At the EV93 level, SrCa2Cu9 (space group R-3m) (-3% biaxial strain in the (0001) plane) shows a DOS within ~0.4 eV of E_F of 0.448 states/eV per atom.